{"formula": "InGaAlAs3", "sg": "P3m1", "case": "(11-20) surface, 6.2 Å film", "xc": "HSEsol", "theoretical band gap [eV]": 0.87}
{"formula": "trigermanium tetranitride", "sg": "P31c, No. 159", "case": "substitutional C on the N site (site 4 of 4), 1 out of 16", "xc": "GGA-PBE", "lattice constant a [Å]": 8.329, "lattice constant c [Å]": 6.004, "mean distance from the doped site to its 3 nearest neighbours [Å]": 1.917, "change in volume per atom [%]": 0.817}
{"formula": "Ga2InSe3", "case": "atomically thin sheet", "xc": "LAK", "remark": "doubtful", "electron affinity [eV]": 3.52}
{"formula": "Hf2SSeTe2", "sg": "Cm", "case": "sheet, 4 layers", "xc": "r2SCAN+rVV10", "density of states within about 0.2 eV of the Fermi level [states/eV per atom]": 0.116}